DFT results

Task: estimate the r2SCAN meta-GGA result for Nd2Zn17 (R-3m).
Answer: shortest Zn–Zn bond length 2.55 Å and Nd–Zn nearest-neighbor distance 3.11 Å